a 4-atom Ni cluster on α-cristobalite SiO2(101) with 4.9 F per nm² (lowest form found, unreacted with the surface) was studied in r2SCAN+rVV10 (remark: this method missed its lab check), where its energy per atom relative to the bulk metal equals 2.56 eV and its average binding energy per atom of the supported cluster, free-atom reference (positive = bound) equals 2.29 eV.
Interstitial H in AlSb (F-43m) (charge -1, no free-carrier scattering, 1e20 defects/cm³) was studied in HSE06 (partly with r2SCAN force constants) + T-matrix and Boltzmann transport (remark: the same calculation in r2SCAN missed its lab check on dopants that give free carriers; the defect's scattering is probably a little low; rough, as an atom is too loosely held to be harmonic), where its 200 K lattice thermal conductivity equals 37.9 W/mK, its 400 K lattice thermal conductivity equals 22.3 W/mK and its 600 K lattice thermal conductivity equals 16.2 W/mK.
A Co-on-Ga substitution in InGaZnO4 (P2/m) (Ga and Zn ordered in rows, charge +1, spin 3/2, about Cs symmetry, nucleus: Co with 5 O at 1.84 to 1.96 Å, part of the defect and with the most spin) was studied in PBEsol on HSE06 geometries (remark: transition-metal guests' couplings missed their lab check; the ground state is unsure; the orbital term is left out, and may be large), where its ⁵⁹Co isotropic hyperfine parameter a equals -107 MHz and its anisotropic ⁵⁹Co hyperfine parameter b (A∥ = a + 2b) equals 69.5 MHz.
The reaction HfCp(NMe2)3 → C11H22HfN3* + H* (by C-H scission; HfCp(NMe2)3 = (cyclopentadienyl)tris(dimethylamido)hafnium) at a full inhibitor layer of ethanethiol (bound by EtSH → C2H5S* + ½ H2; 6.1 per nm²) on pristine W(110) (1.48 nm² cell) was studied in rev-vdW-DF2//r2SCAN+rVV10 (remark: not checked against measurements; an unconfirmed saddle), where its ETS relative to the separated reactants equals 2.56 eV, its energy barrier with respect to the adsorbed state equals 2.88 eV and its change in transition-state energy on inhibition, inhibited minus uninhibited, most favourable site on each surface equals 5.23 eV.